SnZrTe in P4/nmm, (100) surface, top layer half a plane of SnZrTe, then SnZrTe; r2SCAN meta-GGA; perpendicular relaxation of the outermost zirconium atoms away from the slab's central plane: -0.57 Å; perpendicular relaxation of the outermost tin atoms away from the slab's central plane: 0.09 Å; perpendicular relaxation of the outermost tellurium atoms away from the slab's central plane: -0.01 Å
Ba<sub>3</sub>P<sub>6</sub>O<sub>6</sub>N<sub>8</sub> in P-3, C at the N position, site 2d at 1/3 2/3 0.57, in equilibrium with the phases into which the crystal would decompose; r2SCAN with HSE06 band edges (remark: further charges may be stable); formation energy in the 0 charge state with the Fermi level at the valence band maximum: 1.92 eV; formation energy in the -1 charge state with the Fermi level at the valence band maximum: 3.34 eV
Al<sub>x</sub>Rh<sub>1−x</sub>P (x = 0.867) in F-43m, disordered solid solution; r2SCAN meta-GGA; heat of formation: -0.62 eV/atom
Hf2InC MAX phase in P63/mmc, dilute O solute on C's site; r2SCAN meta-GGA; enthalpy of solution at saturation: 0.50 eV; volume difference relative to the pure host: -2.7 Å³ per solute atom